First-principles data

r²SCAN+U+rVV10 run on FeYAsO6 [P312, No. 149] finished: mass density = 5.28 g/cm3, energy above the convex hull of competing phases = 124 meV per atom
DFT (r2SCAN) run on RuCo3Lu2 [P6_3/mmc, No. 194], no spin finished: bulk elastic modulus = 169 GPa
r²SCAN+U run on CoSrO2 [Fdd2, No. 43] finished: highest magnetic moment on any atom = 2.48 Bohr magnetons, saturation magnetic polarisation Js = 0.00 T, energy of the lowest non-ferromagnetic order relative to the ferromagnetic state = -10.5 meV per magnetic atom
DFT (r2SCAN) run on Cs9C2N2I7 [P2/m, No. 10] finished: atomic volume = 42.2 Å3/atom
r²SCAN+rVV10 run on AgMg3Sb3 [P2_1, No. 4] finished: mass density = 4.77 g/cm3, energy above the convex hull of competing phases = 112 meV per atom, cohesive energy Ec = 2.67 eV per atom
r²SCAN+U run on CoWO6B [P1, No. 1] finished: highest magnetic moment on any atom = 3.00 Bohr magnetons, saturation magnetic polarisation Js = 0.00 T, energy of the lowest non-ferromagnetic order relative to the ferromagnetic state = -5.9 meV per magnetic atom
r²SCAN+rVV10 run on Au2IrWSe6 [P63/mcm] finished: mass density = 8.99 g/cm3, energy above the convex hull of competing phases = 339 meV per atom, cohesive energy Ec = 4.00 eV per atom, DOS at the Fermi level = 0.46 per eV per atom
hybrid DFT (HSE06) run on ScTeI [Pmmn] finished: calculated direct band gap = 1.43 eV
r²SCAN+rVV10 run on GeSeS3 [Pc] finished: net spin moment = 0.00 μB per atom
r²SCAN+rVV10 run on SnSiO4 [Pnma, No. 62] finished: net spin moment = 0.00 μB per atom
r²SCAN+U, by a search for non-collinear orders run on ScFe3O6 [P2_1, No. 4] finished: net magnetic moment (non-collinear calculation) = 1.29 μB per formula unit
hybrid DFT (HSE06) run on V2RuO5 [P2/c, No. 13] (remark: the magnetic order is undecided) finished: net spin moment = 0.38 μB per atom